Simulation summary

When an extra He atom in amorphous WN (in one cell, at the highest saddle of the easiest endless path, with nearby atoms W 1.90, W 2.03, N 2.11, N 2.17 Å away) is calculated with r2SCAN (remark: a learned potential made the glass; no mode is imaginary here, as the unstable one also moves the host), the vibrational frequency ν_min of He (lowest of 3 modes, fixed host) is 105 cm^-1, the partial-Hessian vibrational frequency (only the He atom displaced, middle of three modes) is 669 cm^-1 and the highest of the three local vibrational mode (LVM) frequencies of He in the frozen host is 810 cm^-1.